Computed values

r2SCAN+rVV10 gives the reaction O-H* + Hf(MeCp)2Me(OMe) → O-Hf(MeCp)2(OMe)* + CH4 (Hf(MeCp)2Me(OMe) = methoxo(methyl)bis(methylcyclopentadienyl)hafnium) at a full inhibitor layer of ethanol (bound by EtOH + OH* → C2H5O* + H2O; 5.9 per nm²) on a-HfO2 with a surface OH coverage of 6.7 per nm² (in-plane cell area 1.19 nm²) (remark: a surface atom is drawn up, over an unknown barrier; an unconfirmed saddle; one patch of a glass that a learned potential made) a reacting H-C distance at the transition state of 1.50 Å, a reacting Hf-O distance at the transition state of 2.24 Å, a reacting O-H distance at the transition state of 1.15 Å and a reacting Hf-C distance at the transition state of 2.56 Å.
transition-state theory on r2SCAN+rVV10 gives the reaction [C5H7O2]* + Ru(cymene)(chd) → [C5H7O2]Ru(cymene)* + chd (Ru(cymene)(chd) = (1,3-cyclohexadiene)(p-cymene)ruthenium) at a full inhibitor layer of acetylacetone (enol) (bound by Hacac → C5H7O2* + ½ H2; 3.4 per nm²) on bare TiN(100) (1.78 nm² cell, gas at 10 Pa) (remark: not checked against measurements; from a constrained structure, not a true saddle; its electronic state is in doubt; with estimated vibrations) a Arrhenius activation energy of the reaction from the adsorbed state (250 °C) of 5.38 eV, a log10 of the prefactor of the reaction from the adsorbed state in s⁻¹ (250 °C) of 12.6 and a log10 of the rate constant of the reaction from the adsorbed state in s⁻¹ (250 °C) of -39.3.
transition-state theory on ωB97M-V//r2SCAN+rVV10 gives bis(N,N'-diisopropylacetamidinato)cobalt adsorbed on methylated amorphous SiO2 with 2.8 Si-CH3/nm² and 1.4 OH/nm² (model of SiOCH) (in-plane cell area 1.45 nm²) (remark: not checked against measurements; one patch of a glass that a learned potential made; the slab may have a lower form) a Arrhenius activation energy of molecular desorption (250 °C) of 1.08 eV, a log10 of the rate constant of molecular desorption in s⁻¹ (150 °C) of 7.3, a log10 of the rate constant of molecular desorption in s⁻¹ (250 °C) of 9.8, a log10 of the rate constant of molecular desorption in s⁻¹ (350 °C) of 11.4 and a log10 of the rate constant of molecular desorption in s⁻¹ (450 °C) of 12.6.
transition-state theory on r2SCAN+rVV10 predicts that the reaction C6H13F3NSi* → C3H4F3* + C3H9NSi* at a full inhibitor layer of (dimethylamino)dimethyl(3,3,3-trifluoropropyl)silane (bound by SiMe2(C2H4CF3)(NMe2) → SiC6H13NF3* + CH3*; 1.3 per nm²) on W(110) (clean surface) (in-plane cell area 1.48 nm²) (remark: this method missed its lab check on layers' densities and losses; faster ways of decomposing weren't searched; the product can fall back, so it assumes a further step that takes 1 s; the products may lie far above their lowest places; with estimated vibrations) has a log10 of the net rate per site in s⁻¹, ignoring competing reactions (150 °C) of -1.1, a log10 of the net rate per site in s⁻¹, ignoring competing reactions (250 °C) of -1.0, a log10 of the net rate per site in s⁻¹, ignoring competing reactions (350 °C) of -0.8 and a log10 of the net rate per site in s⁻¹, ignoring competing reactions (450 °C) of -0.8.